Simulation summary

[PBE0-D3(BJ)] gas-phase reaction ZrMe(OMe)3 → Zr(OMe)3 + Me: Zr-C bond length to the leaving ligand in the reactant = 2.242 angstrom, Σ(Wiberg-Mayer bond orders) to the leaving ligand = 0.84, relaxed force constant of the breaking bond = 176 N/m, Bader charge of the leaving ligand in the reactant = -0.57 e, vertical bond dissociation energy, electronic energy only = 351 kJ/mol
[PBE0-D3(BJ)] the gas-phase reaction ZrMe(NMe2)3 → Zr(NMe2)3 + Me: Zr-C bond length to the leaving ligand in the reactant = 2.263 angstrom, Σ(Wiberg-Mayer bond orders) to the leaving ligand = 0.79, relaxed force constant of the breaking bond = 165 N/m, Bader charge of the leaving ligand in the reactant = -0.60 e, vertical bond dissociation energy, electronic energy only = 358 kJ/mol
[PBE0-D3(BJ)] gas-phase reaction Zr(CH2Ph)Cl3 → ZrCl3 + CH2Ph: Zr-C bond length to the leaving ligand in the reactant = 2.240 angstrom, Σ(Wiberg-Mayer bond orders) to the leaving ligand = 0.72, relaxed force constant of the breaking bond = 147 N/m, Bader charge of the leaving ligand in the reactant = -0.40 e, vertical bond dissociation energy, electronic energy only = 322 kJ/mol
[PBE0-D3(BJ)] the gas-phase reaction ZrEt(OMe)3 → Zr(OMe)3 + Et: Zr-C bond length to the leaving ligand in the reactant = 2.242 angstrom, Σ(Wiberg-Mayer bond orders) to the leaving ligand = 0.82, relaxed force constant of the breaking bond = 173 N/m, Bader charge of the leaving ligand in the reactant = -0.55 e, vertical bond dissociation energy, electronic energy only = 321 kJ/mol
[PBE0-D3(BJ)] gas-phase reaction ZrF4(CO) → ZrF4 + CO: Zr-C bond length to the leaving ligand in the reactant = 2.732 angstrom, Σ(Wiberg-Mayer bond orders) to the leaving ligand = 0.21, relaxed force constant of the breaking bond = 23 N/m, Bader charge of the leaving ligand in the reactant = 0.04 e, vertical bond dissociation energy, electronic energy only = 37 kJ/mol
[PBE0-D3(BJ)] gas-phase reaction Zr(CF3)(NMe2)3 → Zr(NMe2)3 + CF3: Zr-C bond length to the leaving ligand in the reactant = 2.346 angstrom, Σ(Wiberg-Mayer bond orders) to the leaving ligand = 0.64, relaxed force constant of the breaking bond = 148 N/m, Bader charge of the leaving ligand in the reactant = -0.71 e, vertical bond dissociation energy, electronic energy only = 373 kJ/mol